Computed values

an independent-particle absorption spectrum (r²SCAN+rVV10, shifted to HSE06's gap) gives Tl2PdI4Br2 [Pc] (gap: HSE06, wavelength: 589, thickness: 500) a computed height of the onset of absorption above the band gap of 0.17 eV, a spread of the onset of absorption between polarisations of 0.12 eV, an absorption coefficient at 589 nm of 53.36 per μm, a limiting solar efficiency of a film 500 nm thick of 24.7 %, a refractive index at 589 nm of 2.26 and a birefringence at 589 nm of 0.601. an independent-particle absorption spectrum (r²SCAN+D4, shifted to HSE06's gap) gives La2SeS2 [Pnma] (gap: HSE06, wavelength: 589, thickness: 500) a computed height of the onset of absorption above the band gap of 0.84 eV, a spread of the onset of absorption between polarisations of 0.39 eV, an absorption coefficient at 589 nm of 0.68 per μm, a limiting solar efficiency of a film 500 nm thick of 12.5 %, a refractive index at 589 nm of 2.92 and a birefringence at 589 nm of 0.056. an independent-particle absorption spectrum (r²SCAN+U, shifted to HSE06's gap) predicts that ZnMn4O5 [I-4] (gap: HSE06, wavelength: 589, thickness: 500) has a computed height of the onset of absorption above the band gap of 0.13 eV, a spread of the onset of absorption between polarisations of 0.42 eV, an absorption coefficient at 589 nm of 1.49 per μm, a limiting solar efficiency of a film 500 nm thick of 21.0 %, a refractive index at 589 nm of 2.16 and a birefringence at 589 nm of 0.041. an independent-particle absorption spectrum (r²SCAN+rVV10, shifted to HSE06's gap) gives Zr2IBr3 [P3m1] (gap: HSE06, wavelength: 589, thickness: 500) a computed height of the onset of absorption above the band gap of 0.92 eV, a refractive index at 589 nm of 4.07 and a birefringence at 589 nm of 2.234. an independent-particle absorption spectrum (r²SCAN+D4, shifted to HSE06's gap) gives Y2Cu2SeS3 [P-1] (gap: HSE06, wavelength: 589, thickness: 500) a computed height of the onset of absorption above the band gap of 0.07 eV, a spread of the onset of absorption between polarisations of 0.63 eV, an absorption coefficient at 589 nm of 2.17 per μm, a limiting solar efficiency of a film 500 nm thick of 21.5 %, a refractive index at 589 nm of 3.24 and a birefringence at 589 nm of 0.235. an independent-particle absorption spectrum (r²SCAN+rVV10, shifted to HSE06's gap) gives Na2Sr(OH)2S·6H2O [P4mm] (gap: HSE06, wavelength: 589, thickness: 500) a computed height of the onset of absorption above the band gap of 0.08 eV, a refractive index at 589 nm of 1.66 and a birefringence at 589 nm of 0.009. an independent-particle absorption spectrum (r²SCAN+rVV10, shifted to HSE06's gap) predicts that BiSb3O8 [C2] (gap: HSE06, wavelength: 589, thickness: 500) has a computed height of the onset of absorption above the band gap of 0.18 eV, a spread of the onset of absorption between polarisations of 0.27 eV, an absorption coefficient at 589 nm of 0.00 per μm, a limiting solar efficiency of a film 500 nm thick of 0.0 %, a refractive index at 589 nm of 2.23 and a birefringence at 589 nm of 0.106. an independent-particle absorption spectrum (r²SCAN+U, shifted to HSE06's gap) predicts that Ni7O8 [Fm-3m] (gap: HSE06, wavelength: 589, thickness: 500) has a computed height of the onset of absorption above the band gap of 0.36 eV, a spread of the onset of absorption between polarisations of 0.00 eV, an absorption coefficient at 589 nm of 0.00 per μm, a limiting solar efficiency of a film 500 nm thick of 5.3 %, a refractive index at 589 nm of 2.51 and a birefringence at 589 nm of 0.001.